Calculated properties

compound; system; functional; remark; result
clean Ge(001)-(2×1) apart from the reaction site; "reaction SiHCl2* → SiHCl* + Cl* (decomposition of an adsorbed fragment; the group's Cl moves to a surface Ge atom that is three or more bonds from its site, and its Si atom bonds to a surface Ge atom that is two bonds from its site) at the two atoms of one dimer (Ge-SiHCl2 and Ge-H), periodic surface cell, 2.56 nm²"; r2SCAN+rVV10; "a state with two lone dangling bonds may have a lower, spin-polarized form; the reference surface relaxed to a lower form"; change in zero-point energy on reaction -0.01 eV
otherwise H-covered Si(001)-2×1 with unrebonded SB steps; reaction Ga(CH3)3(g) → Ga(CH3)2* + CH3* (dissociative adsorption) at two neighbouring atoms of a step's edge (bare Si and bare Si), 4.73 nm² cell; r2SCAN+rVV10; -; zero-point energy correction to the reaction energy from the separated reactants to the product 0.06 eV